Crystal	Case	Method	Remark	Result
am-InGaZnO4	In atom (neighbours O at 2.00, 2.06, 2.17, 2.18 and 2.24 Å; nearest metal Zn at 3.09 Å; 4.73 Å from the defect) at an O vacancy holding two H (charge +1; as H2; the missing O was bonded to 2 In and 1 Ga; nearest metals In at 2.1 Å, Ga at 2.3 Å, In at 3.0 Å, Ga at 3.7 Å and Ga at 3.8 Å)	LAK on r2SCAN geometries	a learned potential made the glass; it may ionize in a larger cell; this form is never the stable one in HSE06	s-like net spin within the atom's PAW radius 0.005 electrons; α minus β p-electron population in the atom's PAW sphere 0.000 electrons; local d spin magnetization in the PAW sphere 0.000 electrons
amorphous In-Zn-O with In:Zn = 1:3	In atom (neighbours O at 2.07, 2.07, 2.16, 2.22 and 2.35 Å; nearest metal Zn at 3.16 Å; 4.99 Å from the defect) at an O vacancy (charge +1; the missing O was bonded to 2 In and 2 Zn; nearest metals Zn at 1.8 Å, In at 2.1 Å, Zn at 2.2 Å, In at 2.9 Å and Zn at 3.0 Å)	LAK on r2SCAN geometries	a learned potential made the glass; it may ionize in a larger cell; this form is never the stable one in HSE06	s-like net spin within the atom's PAW radius 0.001 electrons; α minus β p-electron population in the atom's PAW sphere 0.002 electrons; local d spin magnetization in the PAW sphere 0.001 electrons
amorphous Ga-Zn-O with Ga:Zn = 5:1	H atom (neighbours Zn at 1.64 Å (which has 3 O); nearest O at 2.26 and 2.38 Å; H at 2.12 Å) with the most spin in its sphere at an O vacancy holding two H (charge +1; as two H on metals; the missing O was bonded to 2 Ga and 2 Zn; nearest metals Ga at 2.0 Å, Zn at 2.0 Å, Zn at 2.3 Å, Ga at 2.4 Å and Ga at 3.3 Å)	r2SCAN	a learned potential made the glass; this form is never the stable one in HSE06	s-like net spin within the atom's PAW radius 0.208 electrons
amorphous In-Ga-Zn oxide (In:Ga:Zn = 2:1:2)	In atom (neighbours O at 2.16, 2.20, 2.21 and 2.21 Å; nearest metal Zn at 3.07 Å; 1.97 Å from the defect) with the most spin in its sphere at an O vacancy (charge +1; the missing O was bonded to 3 In and 1 Zn; nearest metals In at 2.0 Å, Zn at 2.1 Å, In at 2.2 Å, In at 2.6 Å and Zn at 3.6 Å)	LAK on r2SCAN geometries	a learned potential made the glass; this form is never the stable one in HSE06	s-like net spin within the atom's PAW radius 0.124 electrons; α minus β p-electron population in the atom's PAW sphere 0.096 electrons; local d spin magnetization in the PAW sphere -0.001 electrons
am-Ga2O3	Ga atom (neighbours O at 1.83, 1.83, 1.91, 2.06 and 2.12 Å; nearest metal Ga at 3.11 Å; 5.07 Å from the defect) at an O vacancy holding one H (charge 0; as H on metal; the missing O was bonded to 3 Ga; nearest metals Ga at 1.6 Å, Ga at 2.0 Å, Ga at 2.1 Å, Ga at 3.3 Å and Ga at 3.4 Å)	r2SCAN	a learned potential made the glass; this form is never the stable one in HSE06	s-like net spin within the atom's PAW radius 0.004 electrons; α minus β p-electron population in the atom's PAW sphere 0.003 electrons; local d spin magnetization in the PAW sphere 0.001 electrons
amorphous In-Zn oxide (In:Zn = 1:5)	O atom (neighbours Zn at 1.88 Å (which has 4 O), Zn at 1.91 Å (4 O), Zn at 1.91 Å (3 O); 3.13 Å from the defect) at an O vacancy (charge +1; the missing O was bonded to 4 Zn; nearest metals Zn at 1.8 Å, Zn at 2.1 Å, Zn at 2.3 Å, Zn at 2.6 Å and Zn at 3.6 Å)	HSE06 on r2SCAN geometries	a learned potential made the glass; it may ionize in a larger cell; this form is never the stable one in HSE06	s-like net spin within the atom's PAW radius 0.008 electrons; α minus β p-electron population in the atom's PAW sphere 0.049 electrons
amorphous In-Ga oxide (In:Ga = 1:2)	In atom (neighbours O at 2.10, 2.11, 2.13, 2.26, 2.31 and 2.34 Å; nearest metal Ga at 3.09 Å; 4.88 Å from the defect) at an O vacancy (charge +1; the missing O was bonded to 3 Ga; nearest metals Ga at 1.9 Å, Ga at 2.0 Å, Ga at 2.5 Å, In at 3.2 Å and Ga at 3.3 Å)	r2SCAN	a learned potential made the glass; it may ionize in a larger cell; this form is never the stable one in HSE06	s-like net spin within the atom's PAW radius 0.003 electrons; α minus β p-electron population in the atom's PAW sphere 0.001 electrons; local d spin magnetization in the PAW sphere 0.000 electrons
amorphous indium gallium zinc oxide with an atomic ratio of In:Ga:Zn = 10:1:1	H atom (neighbours In at 1.87 Å (which has 5 O), In at 2.14 Å (4 O); nearest O at 2.56 and 2.77 Å) at an O vacancy holding one H (charge 0; as H on metal; the missing O was bonded to 3 In; nearest metals In at 2.1 Å, In at 2.1 Å, In at 3.1 Å, In at 3.7 Å and Ga at 3.7 Å)	HSE06 on r2SCAN geometries	a learned potential made the glass; it may ionize in a larger cell; this form is never the stable one in HSE06	s-like net spin within the atom's PAW radius 0.002 electrons